First-principles data

At the vdW-DF3-opt2 level, WPt5 (Amm2, No. 38) shows a mean density of states in a window of roughly ±0.2 eV centred on EF of 0.931 states/eV per atom. At the DFT (r2SCAN) level, HfTi2N3 (C2/m, No. 12) (+1% (010) biaxial strain) shows a maximum first-shell bond length around titanium of 2.314 Å and a strain perpendicular to the (010) plane of -0.432 %. According to hybrid DFT (HSE06), LiEuBi (P6_3/mmc, No. 194) has a mean density of states in a window of roughly ±0.2 eV centred on EF of 0.040 states/eV per atom, a spin polarisation in the vicinity of the Fermi level of 85.66 % and a largest atomic spin magnetic moment of 6.729 Bohr magnetons. According to hybrid DFT (HSE06), Rb5AgO2Se (P4/mmm, No. 123) (with the lattice vectors of Rb5AgO2Te) has a computed smallest direct gap of 2.374 eV.